{"compound": "CuGaSnSe4", "space_group": "I-4, no. 82", "method": "HSE06 + SOC", "undoped Seebeck coefficient with scattering by density of states (900 K) [μV/K]": -719}
{"compound": "2H-AgInO2", "method": "HSE06 + SOC", "undoped Seebeck coefficient with scattering by density of states (900 K) [μV/K]": -862}
{"compound": "Ca3In2As4", "space_group": "Pnnm, no. 58", "method": "HSE06 + SOC", "undoped Seebeck coefficient with scattering by density of states (600 K) [μV/K]": -614, "undoped Seebeck coefficient with scattering by density of states (900 K) [μV/K]": -400}
{"compound": "half-Heusler TiIrAs", "method": "r2SCAN + SOC", "remark": "The undoped crystal's own electrons and holes change the coefficient by 10 μV/K or more up to 10¹⁸ per cm³ at 900 K, and the second set's often at heavier doping and lower temperature too. Those values hang on the gap, and on giving electrons and holes the same relaxation time. r2SCAN usually makes a gap too narrow. HSE06 gives these bands a gap of 1.42 eV", "undoped Seebeck coefficient with scattering by density of states (600 K) [μV/K]": -353, "undoped Seebeck coefficient with scattering by density of states (900 K) [μV/K]": -43}
{"compound": "YNbN2", "space_group": "P63/mmc", "method": "r2SCAN + SOC", "remark": "The undoped crystal's own electrons and holes change the coefficient by 10 μV/K or more up to 10¹⁸ per cm³ at 300 K, up to 10¹⁹ at 600 K and up to 10²⁰ at 900 K, and the second set's often at heavier doping and lower temperature too. Those values, of which some even have their sign reversed, hang on the gap, and on giving electrons and holes the same relaxation time. r2SCAN usually makes a gap too narrow. HSE06 gives these bands a gap of 0.35 eV", "undoped Seebeck coefficient with scattering by density of states (300 K) [μV/K]": 160, "undoped Seebeck coefficient with scattering by density of states (600 K) [μV/K]": 105, "undoped Seebeck coefficient with scattering by density of states (900 K) [μV/K]": 80}
{"compound": "Bi2GeSe4", "space_group": "R-3m, no. 166", "method": "r2SCAN + SOC", "remark": "The undoped crystal's own electrons and holes change the coefficient by 10 μV/K or more up to 10¹⁹ per cm³ at 600 K and up to 10²⁰ at 900 K, and the second set's often at heavier doping and lower temperature too. Those values hang on the gap, and on giving electrons and holes the same relaxation time. r2SCAN usually makes a gap too narrow. HSE06 gives these bands a gap of 0.33 eV", "undoped Seebeck coefficient with scattering by density of states (300 K) [μV/K]": -186, "undoped Seebeck coefficient with scattering by density of states (600 K) [μV/K]": -154, "undoped Seebeck coefficient with scattering by density of states (900 K) [μV/K]": -110}
{"compound": "Tl2HgSnSe4", "space_group": "I-42m, no. 121", "method": "HSE06 + SOC", "undoped Seebeck coefficient with scattering by density of states (600 K) [μV/K]": 142, "undoped Seebeck coefficient with scattering by density of states (900 K) [μV/K]": 106}
{"compound": "Y2RhSbO7", "space_group": "Imma", "method": "r2SCAN + SOC", "undoped Seebeck coefficient with scattering by density of states (900 K) [μV/K]": -417}
{"compound": "Y2Ti2O5S2", "space_group": "I4/mmm, no. 139", "method": "HSE06 + SOC", "undoped Seebeck coefficient with scattering by density of states (900 K) [μV/K]": -222}
{"compound": "ThGa2", "space_group": "I4_1/amd, no. 141", "method": "r2SCAN + SOC", "remark": "The undoped crystal's own electrons and holes change the coefficient by 10 μV/K or more up to 10²⁰ per cm³ at 300 K, up to 10²⁰ at 600 K and up to 10²¹ at 900 K, and the second set's often at heavier doping and lower temperature too. Those values hang on the overlap, and on giving electrons and holes the same relaxation time. r2SCAN can close a real gap. HSE06 gives these bands no gap", "undoped Seebeck coefficient with scattering by density of states (300 K) [μV/K]": 30, "undoped Seebeck coefficient with scattering by density of states (600 K) [μV/K]": 42, "undoped Seebeck coefficient with scattering by density of states (900 K) [μV/K]": 41}
{"compound": "ordered Hg0.5Zn0.5Te", "space_group": "I-42d, no. 122", "method": "HSE06 + SOC", "undoped Seebeck coefficient with scattering by density of states (600 K) [μV/K]": -653, "undoped Seebeck coefficient with scattering by density of states (900 K) [μV/K]": -431}
{"compound": "BaCu2O2", "space_group": "I4_1/amd, no. 141", "method": "r2SCAN + SOC", "undoped Seebeck coefficient with scattering by density of states (900 K) [μV/K]": -874}
{"compound": "Ca3In2P4", "space_group": "Pnnm, no. 58", "method": "r2SCAN + SOC", "undoped Seebeck coefficient with scattering by density of states (600 K) [μV/K]": 325, "undoped Seebeck coefficient with scattering by density of states (900 K) [μV/K]": 91}
{"compound": "CdZnTeSe", "space_group": "I212121", "method": "HSE06 + SOC", "undoped Seebeck coefficient with scattering by density of states (900 K) [μV/K]": -798}
{"compound": "Ca4BiNTe", "space_group": "Cmcm, no. 63", "method": "r2SCAN + SOC", "remark": "The undoped crystal's own electrons and holes change the coefficient by 10 μV/K or more up to 10¹⁸ per cm³ at 900 K, and the second set's often at heavier doping and lower temperature too. Those values hang on the gap, and on giving electrons and holes the same relaxation time. r2SCAN usually makes a gap too narrow. HSE06 gives these bands a gap of 0.87 eV", "undoped Seebeck coefficient with scattering by density of states (300 K) [μV/K]": 334, "undoped Seebeck coefficient with scattering by density of states (600 K) [μV/K]": 79, "undoped Seebeck coefficient with scattering by density of states (900 K) [μV/K]": 0}
{"compound": "HfGa2", "space_group": "I4_1/amd, no. 141", "method": "r2SCAN + SOC", "remark": "The undoped crystal's own electrons and holes change the coefficient by 10 μV/K or more up to 10²¹ per cm³ at 300 K, up to 10²¹ at 600 K and up to 10²¹ at 900 K, and the second set's often at heavier doping and lower temperature too. Those values hang on the overlap, and on giving electrons and holes the same relaxation time. HSE06 gives these bands no gap", "undoped Seebeck coefficient with scattering by density of states (300 K) [μV/K]": 2, "undoped Seebeck coefficient with scattering by density of states (600 K) [μV/K]": 7, "undoped Seebeck coefficient with scattering by density of states (900 K) [μV/K]": 13}